Computed values

Task: estimate the DFT-r2SCAN result for LaCu$_{2}$HgSi (I4mm, tetragonal).
Answer: formation energy per atom -0.40 eV/atom

Task: estimate the MACE-MPA-0 (machine-learned potential) result for In3GaP3Sb (Pmm2).
Answer: formation energy per atom -0.20 eV/atom

Task: estimate the OFR2 result for BaHfP$_{2}$ (R$\bar{3}$m, rhombohedral).
Answer: formation energy per atom -1.25 eV/atom

Task: estimate the DFT (LDA) result for Zn$_{4}$STe$_{3}$ (C2/m, monoclinic) (remark: doubtful: it includes the strain energy of another functional's geometry).
Answer: formation energy per atom -0.24 eV/atom

Task: estimate the DFT (LDA) result for lakargiite (CaZrO$_{3}$) (remark: doubtful: it includes the strain energy of another functional's geometry).
Answer: formation energy per atom -3.72 eV/atom
Measurements on it find a formation enthalpy of -1765.2 kJ/mol (298 K).

Q: What does BEEF-vdW give for CaCu5-type SrPt$_{5}$?
A: The formation energy per atom is -0.54 eV/atom.

Q: What does PET-OMAD-S (machine-learned potential) give for Cd$_{4}$Zn$_{2}$STe$_{5}$ (P3m1, trigonal)?
A: The formation energy per atom is -0.37 eV/atom.

Task: estimate the r²SCAN+D3(BJ) result for CaBi2O4 (C2/m).
Answer: formation energy per atom -1.88 eV/atom

Task: estimate the SOGGA result for MgCoO$_{2}$ (P4/mmm, tetragonal) (remark: not the ground state).
Answer: formation energy per atom -1.63 eV/atom

Task: estimate the DFT-PBEsol result for Sc$_{2}$CuZn$_{3}$ (R$\bar{3}$m, rhombohedral).
Answer: formation energy per atom -0.34 eV/atom

Q: What does DFT-HSE06 give for LuZnAsO (R$\bar{3}$m, rhombohedral)?
A: The formation energy per atom is -1.89 eV/atom.

Task: estimate the DFT (LDA) result for Be$_{2}$Mg$_{2}$STe$_{3}$ (P$\bar{4}$m2, tetragonal).
Answer: formation energy per atom -0.64 eV/atom